{"compound": "Cr1 Mg4 Rh5", "space_group": "P4/mmm", "method": "DFT-r2SCAN", "single-crystal elastic constant C11 [GPa]": 205, "single-crystal elastic constant C12 [GPa]": 109, "single-crystal elastic constant C13 [GPa]": 105, "single-crystal elastic constant C33 [GPa]": 199, "single-crystal elastic constant C44 [GPa]": 87.9, "single-crystal elastic constant C66 [GPa]": 88.9}
{"compound": "Hf1 Rh4 Si1 Zn2", "space_group": "P4/mmm", "method": "DFT-r2SCAN", "single-crystal elastic constant C11 [GPa]": 323, "single-crystal elastic constant C12 [GPa]": 142, "single-crystal elastic constant C13 [GPa]": 186, "single-crystal elastic constant C33 [GPa]": 267, "single-crystal elastic constant C44 [GPa]": 96.5, "single-crystal elastic constant C66 [GPa]": 121}
{"compound": "Co3 H2 Na1 O12 P3", "space_group": "C2/c", "method": "r²SCAN+U", "single-crystal elastic constant C11 [GPa]": 173, "single-crystal elastic constant C12 [GPa]": 66.6, "single-crystal elastic constant C13 [GPa]": 76.2, "single-crystal elastic constant C22 [GPa]": 207, "single-crystal elastic constant C23 [GPa]": 79.2, "single-crystal elastic constant C33 [GPa]": 194}
{"compound": "Sc7 Sn3", "space_group": "Immm", "method": "DFT-r2SCAN", "single-crystal elastic constant C11 [GPa]": 121, "single-crystal elastic constant C12 [GPa]": 38.0, "single-crystal elastic constant C13 [GPa]": 66.6, "single-crystal elastic constant C22 [GPa]": 144, "single-crystal elastic constant C23 [GPa]": 22.7, "single-crystal elastic constant C33 [GPa]": 136}
{"compound": "La2NiAg2", "space_group": "C2/m", "method": "DFT-r2SCAN", "single-crystal elastic constant C46 [GPa]": -3.9}
{"compound": "C16H18O2", "space_group": "Fdd2", "method": "r²SCAN+rVV10", "single-crystal elastic constant C44 [GPa]": 7.8, "single-crystal elastic constant C55 [GPa]": 2.4, "single-crystal elastic constant C66 [GPa]": 5.5}
{"compound": "Bi1 U1", "space_group": "Pm-3m", "method": "r²SCAN+rVV10", "single-crystal elastic constant C11 [GPa]": 110, "single-crystal elastic constant C12 [GPa]": 57.8, "single-crystal elastic constant C44 [GPa]": 30.3}
{"compound": "Ag1 Zr4", "space_group": "C2/m", "method": "DFT-r2SCAN", "single-crystal elastic constant C44 [GPa]": 46.7, "single-crystal elastic constant C55 [GPa]": 35.4, "single-crystal elastic constant C66 [GPa]": 40.0, "single-crystal elastic constant C15 [GPa]": 15.5, "single-crystal elastic constant C25 [GPa]": 8.5, "single-crystal elastic constant C35 [GPa]": -23.5}